1. amorphous Si2N2O with 1.7 NH2, 3.4 OH and 3.4 NH per nm², etch step (*NH)2(*O)Si(OH) + HF(g) + NH3(g) → (*NH)(*O)SiF(OH) + *NH2 + NH3(g) (HF breaking the Si-N back bond, with NH3 as the proton's relay), at the Si that starts bonded to O at 1.62, O at 1.66, N at 1.70 and N at 1.73 Å, whose 1.73 Å bond breaks, 1.18 nm² cell: RPBE//r²SCAN+rVV10 (remark: not checked against measurements; its edge-sharing tetrahedra may be unusually reactive; one patch of a glass that a learned potential made; one site of one small amorphous model; the surface is metastable, as it has a lower form) reaction energy (from the separated reactants to the separated products) -0.56 eV, reaction energy (from the separated reactants to the adsorbed products, before desorption) -0.52 eV, desorption energy of the gaseous product -0.04 eV
2. the reaction CH2CH* + O* → CH2C* + OH* on Rh(100): rev-vdW-DF2 (remark: not checked against measurements) reaction energy (each species adsorbed separately) -0.38 eV
3. low-cristobalite SiO₂(101) carrying 4.9 single (Q³) SiOH groups per 100 Å², reaction O-SiH(NMe2)2* + OH → O-SiH(NMe2)(OH)* + NMe2 (ligand's substitution by a radical; following O-H* + SiH(NMe2)3 → O-SiH(NMe2)2* + HNMe2; the grafted Si is bonded to one O of the surface), slab area 1.63 nm² per cell: HSE06-D3(BJ)//r²SCAN+rVV10 with a ωB97M-V cluster correction (remark: not checked against measurements) reaction energy (from the separated reactants to the separated products) -1.43 eV, reaction energy (from the separated reactants to the adsorbed products, before desorption) -2.15 eV, desorption energy of the gaseous product 0.73 eV
4. BPSG with an atomic ratio B:P:Si = 3:2:14 (modeled as Si₂₈B₆P₄O₇₅), reaction P-O + H2S → P-SH + H-O of one molecule with one P-O bond, for cleavage of one typical 1.56 Å bond between the P under attack (bound to 4 O) and the departing O (bound to 1 P and 1 Si, bond angle 134°): r²SCAN on r²SCAN+rVV10 geometries (remark: the same calculation in r2SCAN+rVV10 missed its lab check on reaction energies; the glass is a bond-switching model) reaction energy (from the free gas and the empty glass, negative if favourable) 1.04 eV